Calculated properties

At the HSE06 + Boltzmann transport with a constant mean free path level, BiAuLi2 [F-43m, cubic] (at the r2SCAN equilibrium geometry) (remark: not checked against measurements; the lattice has imaginary phonons at 295 K in one or more functionals) shows a transverse orbital magnetoresistance ratio averaged over three axes for field times mean free path of 100 T nm of 4.0 %, a transverse orbital magnetoresistance ratio averaged over three axes for field times mean free path of 1000 T nm of 130 %, a longitudinal orbital MR (three-axis average, field × mean free path = 100 T nm) of 4.6 % and a longitudinal orbital MR (three-axis average, field × mean free path = 1000 T nm) of 98 %.

At the PBEsol on HSE06 geometries level, an interstitial Ni atom (Ni_i) in monoclinic HfO2 [P21/c, monoclinic] (defect charge +1, electron spin 1/2, point symmetry close to Ci) shows an integrated spin density summed over all Hf sites of -0.01 electrons, an integrated spin density summed over all Ni sites of 0.80 electrons and an integrated spin density summed over all O sites of 0.22 electrons.

At the r2SCAN + a Boltzmann size-effect model level, Cu3Au-type Ir3Ta ((111)-oriented single crystal, current in the (111) plane at 90° to [10-1], completely diffuse boundary scattering at the surfaces) (remark: not checked against measurements; its bulk resistivity comes from a calculation that missed its lab check) shows a resistivity at 295 K for a film thickness of 5 nm of 20.8 micro-ohm cm, a resistivity at 295 K for a film thickness of 10 nm of 14.8 micro-ohm cm and a resistivity at 295 K for a film thickness of 20 nm of 11.4 micro-ohm cm.

At the r2SCAN+rVV10 level, P42/nmc-phase Hf0.5Zr0.5O2 whose cation sites are 6.25% Y and whose anion sites are 3.12% F (fully relaxed Hf15Zr15Y2O62F2 supercell, one special quasi-random structure) (remark: not checked against measurements) shows a direction-averaged optical permittivity of 4.81.

According to harmonic transition-state theory on r2SCAN+rVV10//rev-vdW-DF2, the reaction Ru(C2H5)Cp(CO)2* → Ru(C2H5)(CO)2* + (Cp)* on Ru(0001) (remark: the same calculation in rev-vdW-DF2 missed its lab check on barriers; DFT didn't follow the whole path) has a log10 of the forward rate coefficient in s⁻¹ at 200 °C of 7.5, a log10 of the forward rate coefficient in s⁻¹ at 300 °C of 8.5, a log10 of the forward rate coefficient in s⁻¹ at 400 °C of 9.3, a log₁₀(k_−1/s⁻¹), reverse step, per site with θ = 1 for each reacting adsorbate, T = 300 °C of -5.3 and a log₁₀ of the surface reaction probability per collision from the gas phase at 300 °C of 0.0.

At the RPBE ΔSCF on r2SCAN+rVV10 geometries level, a C atom (bonded to 3 H and Si) of intact adsorbed SiMeCl3 on clean RuAl(110) surface (adsorption density 1.00 nm⁻²) (remark: not checked against measurements; at best metastable, as a reacted form is lower) shows a core-level C 1s binding-energy shift (relative to C bonded to 3 H and Si in gaseous SiMeCl3, after adding the adsorbate-free surface's work function) of -1.25 eV.

According to PBE0-D3(BJ)//ωB97X-D3(BJ), gaseous InF(NH2) (name: amidofluoroindium) (remark: not checked against measurements) has a vertical IP of 8.82 eV, an AIE of 7.76 eV, a vertical electron affinity of 1.90 eV, an EA_ad of 2.28 eV and an anion VDE of 2.56 eV.

At the transition-state theory on ωB97M(2)//PBE0-D3(BJ) level, the gas-phase reaction AlH3(NEtMe2) → AlH(NEtMe2) + H2 (remark: not checked against measurements) shows a common logarithm of the unimolecular rate coefficient in the high-pressure limit (s⁻¹), 200 °C of -18.0, a common logarithm of the unimolecular rate coefficient in the high-pressure limit (s⁻¹), 300 °C of -12.5 and a common logarithm of the unimolecular rate coefficient in the high-pressure limit (s⁻¹), 400 °C of -8.7.